Computed values

Calculations on an In atom (bonded to 7 O; to 6 O without the defect; 2.40 Å from the defect) at an O vacancy (charge +2; the missing O was bonded to 3 In and 1 Ga; nearest metals In at 2.4 Å, In at 2.4 Å, In at 2.5 Å, Ga at 2.6 Å and Ga at 2.6 Å) in amorphous In-Ga-Zn oxide (In:Ga:Zn = 2:3:1) with r²SCAN (remark: such values missed their lab check, which had only other elements; a learned potential made the glass; includes a lasting rearrangement of the glass) yield a quadrupole coupling C_Q of ¹¹⁵In of -99 MHz and a field-gradient asymmetry η of 0.68.
With ωB97M-V//ωB97X-D3(BJ), we obtain for gaseous LaCp2H (name: bis(cyclopentadienyl)hydridolanthanum) a change in the cation's energy on relaxing from the neutral's geometry (the cation is rearranged) of -1.58 eV and a change in the anion's energy on relaxing from the neutral's geometry of -0.08 eV.
Calculations on an In atom (bonded to 5 O; 3.68 Å from the defect) at an O vacancy (charge 0; the missing O was bonded to 3 In and 1 Zn; nearest metals In at 2.0 Å, In at 2.1 Å, In at 2.5 Å, Zn at 2.8 Å and In at 3.0 Å) in amorphous InZnO_x (In/Zn = 2/1) with r²SCAN (remark: such values missed their lab check, which had only other elements; a learned potential made the glass; it may ionize in a larger cell) yield a quadrupole coupling C_Q of ¹¹⁵In of 191 MHz and a field-gradient asymmetry η of 0.69.
With PBEsol on HSE06 geometries, we obtain for V_Ge–Si_Ge in rutile GeO2 (charge -3, spin 1/2, about C1 symmetry, nucleus: Ge with 6 O at 1.77 to 1.95 Å, 3.55 Å from the atom with the most spin) a quadrupole coupling eQVzz/h of ⁷³Ge of 43.7 MHz and a net spin on the atom (in its Voronoi cell) of 0.000 electrons.
With HSE06, we obtain for H_i–Ti_Hf in ordered Hf0.5Zr0.5O2 in #7 (polar orthorhombic phase, Hf and Zr in alternate (001) planes, charge 0, spin 1/2, about C1 symmetry, nucleus: O with 1 H at 0.97 Å, 1 Ti at 2.15 Å, 1 Hf at 2.26 Å and 1 Zr at 2.33 Å, 2.15 Å from the atom with the most spin) a principal ¹⁷O hyperfine value (smallest in size) of 0.71 MHz, a principal ¹⁷O hyperfine value (middle in size) of 4.23 MHz, a principal ¹⁷O hyperfine value (largest in size) of 4.39 MHz and a core-polarization part of the isotropic ¹⁷O hyperfine coupling of -0.28 MHz.
Calculations on the aqueous oxidation of the Ge-Si bond of GeH2-Si on an edge of a ten-atom cage cut from silicon and capped with H, as on a (100) face, with Si elsewhere (a cluster model of SiGe) by H2O2 (3 further explicit waters, etchant at 1 mol/L, multistep oxidation) with r2SCAN-D4/SMD//B3LYP-D4 (remark: this method missed its lab check; ωB97M-V's barriers for Ge and SiGe are far above those from measured etch rates) yield a Gibbs energy barrier at 25 °C (largest rise from the reactants or any minimum reached first) of 91.3 kJ/mol and a log10 of the Eyring rate per bond in s⁻¹ (25 °C, 1 mol/L of etchant) of -3.2.
With GGA-PBEsol, we obtain for the band of the O-H stretch of weakly hydrogen-bonded OH bonded to two Zr (2 modes per cell) at the reacting site after the step O-H* + HfCl4 → O-HfCl3* + HCl on hydroxylated m-ZrO2(001) (7.5 μ-OH per nm²) (1.1 nm² supercell) (remark: not checked against measurements; the product may have lower forms) an infrared intensity (per cell, field normal to the surface) of 81 km/mol.
With ωB97X-D3(BJ), we obtain for the transition state of the gas-phase ligand exchange WOF4 + Al(C2H5)3 → WO(C2H5)F3 + Al(C2H5)2F (singlet path, step 1 of 2) a magnitude of the imaginary frequency of 86 cm-1 and a total Hirshfeld charge on the first reactant's atoms of 0.19 e.